cubic antiperovskite La3AlN by r2SCAN+rVV10 → reflectance at 450 nm 54 %, reflectance at 550 nm 52 %, reflectance at 633 nm 63 %, reflectance at 650 nm 63 %
CaAg6O8 (space group Fm-3m) by r2SCAN meta-GGA → reflectance at 450 nm 31 %, reflectance at 550 nm 20 %, reflectance at 633 nm 20 %, reflectance at 650 nm 19 %